Simulation summary

With transition-state theory on r2SCAN+rVV10, we obtain for the reaction HfI4 → HfI3* + I* at a full inhibitor layer of aniline (bound by aniline → C6H6N* + ½ H2; 2.7 per nm²) on bare tungsten(110) (1.48 nm² cell, gas at 10 Pa) (remark: not checked against measurements; a higher saddle may lie on the way; with estimated vibrations) a Arrhenius activation energy of the reaction from the adsorbed state (250 °C) of 0.18 eV, a log10 of the prefactor of the reaction from the adsorbed state in s⁻¹ (250 °C) of 13.1, a log10 of the rate constant of the reaction from the adsorbed state in s⁻¹ (250 °C) of 11.4, a log10 of the reverse rate constant in s⁻¹ (250 °C) of 4.5 and a log10 of the forward rate per site in s⁻¹, ignoring the reverse reaction (250 °C) of 3.9. Calculations on MoO2Cl2 adsorbed on a full inhibitor layer of butanethiol (bound by BuSH + F* → C4H9S* + HF; 4.2 per nm²), less one molecule per cell, on non-crystalline HfO2 with an areal fluorine density of 6.7 atoms nm⁻² (1.19 nm² cell) with ωB97M-V//r2SCAN+rVV10 (remark: not checked against measurements; one patch of a glass that a learned potential made; the slab has a lower form) yield a molecular adsorption energy (negative if bound) of -1.09 eV.